PBE0-D3(BJ) predicts that gaseous CF3 has a C-F distance (centre to ligand) of 1.313 Å, an intrinsic atomic orbital charge on the central C of 0.79 e and a Bader charge on the central C of 1.95 e.
ωB97X-D3(BJ) gives the homogeneous gas reaction TaF5 + CH3 → TaF4 + CH3F (abstraction route) a C-F distance (new bond in the second product) of 1.39 Å, a C-F Mayer bond order (new bond in the second product) of 0.86 and a Hirshfeld charge on the C in the second product of -0.01 e.